{"formula": "YSc2Al6", "sg": "P6/mmm, no. 191", "case": "(10-10) surface, 20.1-Å-thick slab", "xc": "HSE12s", "N(E) within ~0.2 eV of EF [states/eV per atom]": 0.374}
{"formula": "MoCo3Al2", "sg": "P4/mmm, no. 123", "case": "(110) surface, 7.7-Å-thick slab", "xc": "r2SCAN-L", "N(E) within ~0.2 eV of EF [states/eV per atom]": 0.843}
{"formula": "TiVInC", "sg": "P63mc", "xc": "HSE06 hybrid DFT", "N(E) within ~0.2 eV of EF [states/eV per atom]": 0.387}
{"formula": "Zr3NbPd2", "case": "(110) film, about 10 Å thick ({110} on the underlying cubic axes)", "xc": "WC", "N(E) within ~0.2 eV of EF [states/eV per atom]": 1.343}
{"formula": "ScNi2Al2", "sg": "P4/nmm", "case": "(100) surface, 5.7 Å film", "xc": "r2SCAN meta-GGA", "N(E) within ~0.2 eV of EF [states/eV per atom]": 0.694}
{"formula": "PdCo2Ge2", "sg": "P4/mbm, no. 127", "xc": "DFT (PBEsol)", "N(E) within ~0.2 eV of EF [states/eV per atom]": 0.576, "Hill shear modulus [GPa]": 72.84, "Hill-averaged Young's modulus [GPa]": 194.8, "C11 [GPa]": 301.9, "C12 [GPa]": 176.4, "C13 [GPa]": 124.5}
{"formula": "Hf2Ti2Se7Te", "sg": "Pm, no. 6", "case": "two-dimensional (2D) nanosheet, 2 ML", "xc": "r2SCAN+D3(BJ)", "N(E) within ~0.2 eV of EF [states/eV per atom]": 0.188}
{"formula": "Mg2LaZn4", "sg": "I4/mmm, no. 139", "case": "(100) surface, 10.4-Å-thick slab", "xc": "HSE06 hybrid DFT", "remark": "doubtful", "N(E) within ~0.2 eV of EF [states/eV per atom]": 0.377}
{"formula": "ZrAuGa", "case": "(11-20)-oriented film, thickness ~9 Å, Ag replacing the outermost Au atoms", "xc": "HSE06 hybrid DFT", "N(E) within ~0.2 eV of EF [states/eV per atom]": 0.620}
{"formula": "BaPdAlSi2", "sg": "I-4m2, no. 119", "case": "(100) surface, 8.6-Å-thick slab", "xc": "v2-sregTM", "N(E) within ~0.2 eV of EF [states/eV per atom]": 0.401}
{"formula": "GaAl3N3As", "sg": "P3m1, no. 156", "xc": "r2SCAN+D3(BJ)-ATM", "N(E) within ~0.2 eV of EF [states/eV per atom]": 0.088}
{"formula": "ZrPd2Zn2", "sg": "P4/mbm", "case": "(100) surface, 11.0 Å film", "xc": "BEEF-vdW", "N(E) within ~0.2 eV of EF [states/eV per atom]": 0.705}